{"formula": "TaNi2Cu", "sg": "I4/mmm", "xc": "r2SCAN meta-GGA", "absorption cross section per unit volume of a small sphere in water from 400 to 700 nm [μm²/μm³]": 9.1, "absorption cross section per unit volume of a small sphere in water from 700 to 1350 nm [μm²/μm³]": 3.9}
{"formula": "RbKAgF6", "sg": "Cm", "xc": "r2SCAN meta-GGA", "Rb 4p orbital occupancy per atom": 6.0, "VBM-referenced center of mass of the occupied Rb 4p partial DOS [eV]": -7.43, "K 3p orbital occupancy per atom": 6.0, "VBM-referenced center of mass of the occupied K 3p partial DOS [eV]": -10.48, "Ag 4d orbital occupancy per atom": 8.6, "VBM-referenced center of mass of the occupied Ag 4d partial DOS [eV]": -4.90}
{"formula": "C10H11F4N3O6", "sg": "C2", "xc": "r2SCAN+rVV10", "C 2p orbital occupancy per atom": 2.3, "VBM-referenced center of mass of the occupied C 2p partial DOS [eV]": -5.68, "H 1s orbital occupancy per atom": 0.6, "VBM-referenced center of mass of the occupied H 1s partial DOS [eV]": -6.69, "O 2p orbital occupancy per atom": 4.7, "VBM-referenced center of mass of the occupied O 2p partial DOS [eV]": -2.97}
{"formula": "α-zinc metaphosphate", "xc": "r2SCAN meta-GGA", "hole effective mass at 14° from the c axis [m₀]": 3.8, "m_h* along b [m₀]": 4.7, "hole effective mass at 14° from the a* axis [m₀]": 6.2}
{"formula": "CsBr3", "sg": "Pnma", "xc": "r2SCAN+rVV10", "elastic modulus c44 [GPa]": 2.3, "elastic modulus c55 [GPa]": 5.3, "elastic modulus c66 [GPa]": 4.4}
{"formula": "CeAu2Cl6", "sg": "C2/c", "xc": "r2SCAN+rVV10", "average volume per atom [Å³ per atom]": 26.9}
{"formula": "MgIrAs", "sg": "P-62m", "xc": "r2SCAN meta-GGA", "reflectance dip wavelength [nm]": 440, "reflectivity at the bottom of the spectral dip [%]": 34}
{"formula": "Ba3NiSb2O9", "sg": "P63mc", "case": "121Sb Mössbauer spectrum", "xc": "r2SCAN meta-GGA", "site-averaged isomer shift δ_IS (rel. to InSb) [mm/s]": 7.66}